DFT results

| crystal | space group | system | functional | remark | result |
|---|---|---|---|---|---|
| V8AlGe2 | C2/m | (001) surface, 16.8 Å film | r2SCAN+D3(BJ)-ATM | doubtful: a missing or small moment may come from starting with too little spin, or none | work function Φ 3.68 eV |
| AsPN2F4 | Cm | - | r2SCAN+D3(BJ) | - | B_0 16 GPa |
| BaCoTaO5(010) surface | C2/c | thickness t = 9.5 Å | PBEsol | - | VBM depth below vacuum 5.06 eV |
| V5RhPt4 | P4/mmm | (110) surface, 7.6 Å film | AM05 | - | average DOS within approximately ±0.2 eV of the Fermi level 1.389 states/eV per atom |
| Mo8Ga40Ge | R-3 | B_{i}^0, relative to the pure elements, supercell of 49 atoms | r²SCAN | - | E_form 0.86 eV |
| KAgReBr5Cl | P1 | - | r2SCANh | - | net spin moment 0.33 Bohr magnetons per atom |
| Ti4CuGaN2 | P-6m2 | Cu_{i}^0, relative to the pure elements, supercell of 32 atoms | WC | doubtful: it includes the strain energy of another functional's geometry | E_form -0.56 eV |
| PbCd3Se2Te2 | Pm | Te_{Pb}^0, 32-atom simulation cell | HSE06 | - | mean radial displacement of the defect's first coordination shell (positive outward) -0.074 Å; maximum host-atom displacement 0.302 Å |
| Cs2MnBr6 | - | (111) film, about 12 Å thick (on the ordered crystal's own axes), with Tl for the outermost Cs | LDA | - | highest spin moment of any atom 2.814 μB |
| Zr3PtCu2Al3 | P-62m | - | r2SCAN+SOC | doubtful: it includes the strain energy of another functional's geometry | E_form -0.72 eV atom⁻¹ |
| HgSbAs(11-20) surface | P3m1 | thickness t = 15.8 Å | r²SCAN | - | average DOS within approximately ±0.2 eV of the Fermi level 0.109 states/eV per atom |
| La2Rh4CuSn3 | P-4m2 | Sn_{i}^0, 30-atom simulation cell | HSE06 | - | average DOS within approximately ±0.4 eV of the Fermi level 0.419 states/eV per atom |